Simulation summary

zirconium oxysulfide [P2_13]
functional: HSE
computed smallest direct band-gap energy Eg,dir: 4.26 eV
volumetric mass density: 4.99 g/cm³
decomposition energy (negative if stable): -21 meV/atom
lab value: density 4.87 g/cm³ (cubic)

tin tungstate [P2_1/m]
functional: r²SCAN+rVV10
computed VBM–CBM gap: 2.90 eV
lab value: SnWO4 (β, P213): optical gap 2.91 eV (powder, microcubes)